Calculated properties

According to MACE-MPA-0 (machine-learned potential), lanthanum scandate (P3m1) (remark: without LO-TO splitting) has a top optical phonon of 560 cm⁻¹.
According to SevenNet-l3i5 (machine-learned potential), FeIr2Ni (P4/mmm) (remark: not the ground state; without LO-TO splitting) has a top optical phonon of 345 cm⁻¹.
According to PET-MAD-S 1.6 (machine-learned potential), Cs2RbYF6 (Fm-3m) (remark: without LO-TO splitting) has a top optical phonon of 488 cm⁻¹.
At the PBE level, Si9Ge3N16 (P1) (-1.5% biaxial strain in the (100) plane) (remark: without LO-TO splitting) shows a top optical phonon of 1019 cm⁻¹.
At the PBEsol level, AlBN2 (Pmc21) (+3% uniaxial strain along [100], other dimensions held) (remark: without LO-TO splitting) shows a top optical phonon of 997 cm⁻¹.
At the rVV10 level, TiSSe (P3m1) (on the lattice of HfSSe) (remark: without LO-TO splitting) shows a top optical phonon of 282 cm⁻¹.
At the PBEsol level, a 2D sheet of BiSbTe3 (remark: without LO-TO splitting) shows a top optical phonon of 170 cm⁻¹.
At the r2SCAN level, HfZrTi2O8 (Cm) (-2% uniaxial strain along [010]) (remark: without LO-TO splitting) shows a top optical phonon of 864 cm⁻¹.